crystal; symmetry; system; method; remark; result
tetragonal BaGePdSi₂; I4mm; (100) facet, 8.8 Å film; r2SCAN+rVV10; doubtful; density of electronic states g(E) within roughly 0.2 eV on either side of the Fermi level 0.366 states/eV per atom
orthorhombic B₂Ni₃Pd; Fmm2; (110) facet, 7.5 Å film; vdW-DF; doubtful: the cells may differ in a second way, such as a distortion that only some of them made, so their differences needn't come from the stated change; density of electronic states g(E) within roughly 0.2 eV on either side of the Fermi level 0.605 states/eV per atom
monoclinic NiPtZn₃; C2/c; (001) facet, 6.4 Å film; HSE12s+SOC; -; density of electronic states g(E) within roughly 0.2 eV on either side of the Fermi level 0.349 states/eV per atom
monoclinic AgAu₂Cu₂Pd₂; C2/m; (001) facet, 11.8 Å film; PBEsol; -; density of electronic states g(E) within roughly 0.2 eV on either side of the Fermi level 0.322 states/eV per atom
monoclinic LaRuSi₂; P2₁/m; (010) facet, 4.1 Å film; vdW-DF2; doubtful; density of electronic states g(E) within roughly 0.2 eV on either side of the Fermi level 0.634 states/eV per atom
trigonal AuBiIn₂Sn; P3m1; (11-20) facet, 9.0 Å film; TM; doubtful; density of electronic states g(E) within roughly 0.2 eV on either side of the Fermi level 0.419 states/eV per atom
tetragonal Ge₃LaPt; I4mm; (100) facet, 4.5 Å film; HISS; -; density of electronic states g(E) within roughly 0.2 eV on either side of the Fermi level 0.344 states/eV per atom
rhombohedral AgAlLa₄Zn₂; R-3m; (10-10) facet, 6.1 Å film; mBEEF; -; density of electronic states g(E) within roughly 0.2 eV on either side of the Fermi level 0.884 states/eV per atom
cubic AuCaLaZn; F-43m; -; OFR2; -; "density of electronic states g(E) within roughly 0.2 eV on either side of the Fermi level 0.695 states/eV per atom; ⟨vF⟩ 4.149 10⁵ m/s"
Ti4SiC2As; P-6m2; (11-20) surface, 4.6 Å film; LDA; -; density of electronic states g(E) within roughly 0.2 eV on either side of the Fermi level 0.550 states/eV per atom
trigonal C₂Ga₂TaV₃; P3m1; (11-20) facet, 4.4 Å film; PBEsol; -; density of electronic states g(E) within roughly 0.2 eV on either side of the Fermi level 0.608 states/eV per atom
orthorhombic AgCu₅; Cmmm; (010) facet, 10.9 Å film; LDA; doubtful; density of electronic states g(E) within roughly 0.2 eV on either side of the Fermi level 0.268 states/eV per atom
Mn5FeCo6; Cmmm; (010) surface, 17.9 Å film; HISS; doubtful: the cells may be in different spin or electronic states, so their differences needn't come from the stated change; "density of electronic states g(E) within roughly 0.2 eV on either side of the Fermi level 0.215 states/eV per atom; spin polarisation of the electronic states near the Fermi level 5.61 %; maximum site-projected spin moment 3.999 μ_B"
Ag₆CaSr₂; -; thin (10-10)-oriented layer, about 7 Å thick ({11-20} on the underlying hexagonal axes), with Cd for the outermost Ag; HSE06; doubtful; density of electronic states g(E) within roughly 0.2 eV on either side of the Fermi level 0.425 states/eV per atom
tetragonal SbScSe; P4/nmm; -; SCAN+rVV10; -; density of electronic states g(E) within roughly 0.2 eV on either side of the Fermi level 0.426 states/eV per atom
monoclinic AlPt₅; C2/m; (100) facet, 11.5 Å film; HISS; -; density of electronic states g(E) within roughly 0.2 eV on either side of the Fermi level 0.501 states/eV per atom